We ran GW (G₀W₀@PBE) on rubidium bromide (Pm-3m) (under biaxial strain of -2% in the (001) plane) and found that its calculated band gap is 6.9 eV. In experiments on unstrained RbBr (rock salt, Fm-3m), the band gap is 7.2 eV (mostly low-temperature values).
When rhombohedral BTO (uniaxially strained by -0.8% along [0001]) is calculated with GLLB-SC, the calculated band gap is 4.3 eV. Experimentally, BaTiO3 (perovskite) has a band gap of 3.2 eV (approximate, undoped).
We ran PBE on BiScO3 (I4/mcm) and found that its calculated band gap is 1.0 eV.
We ran GW (G₀W₀@LDA) on ordered Sn0.5Si0.5O2 (Cmmm) (under biaxial strain of +0.75% in the (010) plane) and found that its calculated band gap is 4.0 eV.
We ran PBEsol on LiLaPbP2 (Pmmm) and found that its calculated band gap is 0.0 eV.
We ran PBE on ZrTa4C5 (R-3m) (under 10 GPa pressure) and found that its calculated band gap is 0.0 eV.
We ran HSE06@PBE on H3AlS3 (P212121) and found that its calculated band gap is 3.8 eV.
We ran r²SCAN on ordered Sc0.875In0.125N (P2/m) (under 12 GPa pressure) and found that its calculated band gap is 0.7 eV.